rev-vdW-DF2//r²SCAN+rVV10 predicts that MoCl5 adsorbed on (101) face of α-cristobalite (SiO$_2$) bearing 4.9 silicon–hydrogen bonds per square nanometer (1.63 nm² supercell) (remark: not checked against measurements) has an adsorption energy for molecular (undissociated) adsorption, negative if favourable of -0.40 eV.
r²SCAN+rVV10 gives (cyclopentadienyl)tris(dimethylamido)hafnium adsorbed on a full inhibitor layer of 2,2,6,6-tetramethyl-3,5-heptanedione (enol) (bound by Hthd → C11H19O2* + ½ H2; 1.9 per nm²) on clean Ru(0001) surface (1.57 nm² supercell) (remark: not checked against measurements) an adsorption energy for molecular (undissociated) adsorption, negative if favourable of -0.70 eV.